{"formula": "hexagonal GaN", "case": "Ga-on-N antisite defect, charge 0, spin 1, about C3v symmetry, nucleus: Ga with 4 Ga at 2.22 to 2.31 Å, part of the defect and with the most spin", "xc": "DD-PBE0 on HSE06 geometries", "remark": "the isotropic part lacks core polarization", "A_iso(⁶⁹Ga) [MHz]": -96.5, "anisotropic part (A∥ − a_iso)/2 of the ⁶⁹Ga hyperfine interaction [MHz]": -68.4}
{"formula": "the gas-phase reaction ReEt(CO)5 → ReEt(CO)4 + CO", "xc": "a collision-limit estimate on PBE0-D3(BJ)", "remark": "not checked against measurements", "log10(k∞,max/s⁻¹) at 200 °C": 3.0, "log10(k∞,max/s⁻¹) at 300 °C": 5.5, "log10(k∞,max/s⁻¹) at 400 °C": 7.3}
{"formula": "OH-terminated a-SiO2, 4.1 OH/nm²", "case": "etch step (*O)2SiF2 + HCl(g) + H2O(g) → (*O)SiClF2 + *OH + H2O(g) (HCl breaking the Si-O back bond, with H2O as the proton's relay; once the site has reacted with 1 HF), initial bond lengths at one Si site: Si–F 1.57 and 1.58 Å, Si–O 1.59 and 1.61 Å, cell area 1.45 nm²", "xc": "ωB97M-V//r2SCAN+rVV10 with a CCSD(T) cluster correction", "remark": "not checked against measurements; one patch of a glass that a learned potential made; one site of one small amorphous model; the surface is metastable, as it has a lower form", "combined adsorption energy of the two reactant molecules before reaction (negative = exothermic) [eV]": -0.97, "reaction energy ΔE = E(separated products) − E(separated reactants) [eV]": 0.09, "reaction energy with products still adsorbed, relative to the separated reactants [eV]": -0.38, "reaction energy of the product desorption step [eV]": 0.47}
{"formula": "reactant complex of the gas-phase protolysis Rh(cod)Cp + HCOOH → Rh(HCOO)(cod) + CpH", "case": "singlet; cod: 1,5-cyclooctadiene", "xc": "ωB97X-D3(BJ)", "Rh–C distance (bond broken in the reaction) [Å]": 2.20, "MBO(Rh–C) for the bond broken during the reaction": 1.88, "H–O distance (bond broken in the reaction) [Å]": 0.99, "MBO(H–O) for the bond broken during the reaction": 0.87, "Rh–O distance (bond formed in the reaction) [Å]": 3.49, "rhodium-oxygen bond order from Mayer analysis for the bond that the reaction forms": 0.00}
{"formula": "Zn(C2H5)2 adsorbed on Rh(111) with an Cl precoverage of 6.0 nm⁻²", "case": "A = 1.01 nm²", "xc": "optB88-vdW//rev-vdW-DF2", "remark": "the same calculation in rev-vdW-DF2 missed its lab check on clean surfaces", "E_ads (negative if bound) [eV]": -0.93}
{"formula": "a free-standing (101) film of 5 cation layers cut from tetragonal (P42/nmc) HfO2", "case": "indexed on a 3.6 × 3.6 × 5.2 Å cell, with 4 H2O taken up on each face per 45 Å² cell", "xc": "r2SCAN on r2SCAN+rVV10 geometries", "remark": "not checked against measurements; it may have no barrier to the lower form; some molecules are loosely bound and turn easily; sensitive to the arrangement of H; only metastable", "absolute value of the vacuum-level discontinuity across the film [eV]": 0.24}
{"formula": "polar Pca2₁ ZrO2 containing Al on 6.25% of cation sites together with compensating O-site vacancies on 1.56% of O sites", "case": "(001) film, in-plane biaxial strain -2%, a single quasi-random Zr30Al2O63 configuration", "xc": "r2SCAN+rVV10", "remark": "not checked against measurements", "unit-cell parameter a [Å]": 5.151, "unit-cell dimension along the b axis [Å]": 4.943, "c-axis lattice constant [Å]": 5.131}
{"formula": "otherwise H-saturated Si(001)(2×1)", "case": "reaction Si2H6(g) → SiH3* + SiH3* (dissociative adsorption; SiH3 goes to the Si atom and SiH3 to the C atom) at the two atoms of one dimer (bare Si and bare C), surface supercell of 2.36 nm²", "xc": "transition-state theory on r2SCAN+rVV10", "remark": "this method missed its lab check on barriers", "base-10 logarithm of the per-site rate (s⁻¹, per free site) of barrier crossing from the gas at 1 Torr and 400 °C": 0.9, "base-10 logarithm of the per-site rate (s⁻¹, per free site) of barrier crossing from the gas at 1 Torr and 600 °C": 1.1, "base-10 logarithm of the per-site rate (s⁻¹, per free site) of barrier crossing from the gas at 1 Torr and 800 °C": 1.3, "base-10 logarithm of the per-site rate (s⁻¹, per free site) of barrier crossing from the gas at 1 Torr and 1000 °C": 1.4, "base-10 logarithm of the rate constant (s⁻¹) at 400 °C, with the adsorbed state as the initial state": 8.4, "base-10 logarithm of the rate constant (s⁻¹) at 600 °C, with the adsorbed state as the initial state": 9.2}
{"formula": "amorphous In-Ga-Zn oxide (In:Ga:Zn = 2:1:2)", "case": "O atom (bonded to 3 In and 1 Ga at 2.08 to 2.25 Å), defect-free, quenched sample 2", "xc": "r2SCAN with semicore states", "remark": "such values missed their lab check; a learned potential made the glass", "¹⁷O quadrupolar coupling constant C_Q [MHz]": 2.61}
{"formula": "otherwise saturated H/Si(001)-(2×1) surface", "case": "reaction SnH2* → Sn* + H2(g) (elimination from an adsorbed fragment; the group's H leaves with one of its own H atoms) bridging neighbouring atoms of two dimers in one row (Si and Si), simulation cell of area 2.36 nm²", "xc": "RPBE//r2SCAN+rVV10", "remark": "not checked against measurements; includes a rearrangement after desorption", "energy cost of releasing the product molecule from the surface into the gas phase [eV]": -0.37}
{"formula": "N on O's site in amorphous In-Ga-Zn oxide (In:Ga:Zn = 4:1:1)", "case": "at an O site originally bonded to Ga at 1.98 Å, In at 2.11 Å, In at 2.23 Å, In at 2.43 Å, Fermi level at the conduction band minimum, against ½N2 and ½O2", "xc": "r²SCAN", "remark": "a learned potential made the glass; not checked against measurements, and a related check on crystals missed; a single hole may be bound too weakly; one site in one model", "defect formation energy E^f[X^q] for q = 0 [eV]": 5.00}
{"formula": "bare Mo(110)", "case": "reaction AlEt3 → C6H14Al* + H* (by C-H scission; AlEt3 = triethylaluminium), 1.12 nm² cell, gas at 10 Pa", "xc": "transition-state theory on r2SCAN+rVV10", "remark": "this method missed its lab check on sticking probabilities; a lower path may exist; with estimated vibrations", "Arrhenius activation energy of the reaction from the adsorbed state at 250 °C [eV]": 0.38, "log10(A / s⁻¹) for the reaction from the adsorbed state at 250 °C": 13.0, "lg(k/s⁻¹) for the reaction starting from the adsorbed state, 250 °C": 9.3, "log10 kr (reverse reaction, kr in s⁻¹) at 250 °C": -1.1, "log10 of the reaction probability at 250 °C": 0.0}